The etch step (*O)3SiF + HF(g) + HF(g) → (*O)2SiF2 + *OH + HF(g) (HF breaking the Si-O back bond, with a second HF as the proton's relay) on a-SiO<sub>2</sub> with 4.1 OH/nm² (site with one Si atom initially bonded to one F (1.59 Å) and three O (1.60, 1.62, 1.63 Å), 1.45 nm² surface cell) was studied in ωB97M-V//r²SCAN+rVV10 (remark: not checked against measurements; a better way to the gas may need less; one patch of a glass that a learned potential made; one site of one small amorphous model; the reference surface relaxed to a lower form; the surface is metastable, as it has a lower form), where its E<sub>des</sub> of the gaseous product equals 0.40 eV.

The etch step (*N)2SiF2 + HF(g) + HF(g) → (*N)SiF3 + *NH + HF(g) (HF breaking the Si-N back bond, with a second HF as the proton's relay; once the site has reacted with 1 HF) on amorphous Si3N4 with 4.3 NH2 and 4.3 NH per nm² (at the Si that starts bonded to F at 1.59, F at 1.61, N at 1.73 and N at 1.75 Å, whose 1.73 Å bond breaks, 1.16 nm² cell) was studied in r²SCAN+rVV10 (remark: not checked against measurements; a better way to the gas may need less; its edge-sharing tetrahedra may be unusually reactive; one patch of a glass that a learned potential made; one site of one small amorphous model; the surface is metastable, as it has a lower form), where its desorption energy of the gas-phase product equals 0.79 eV.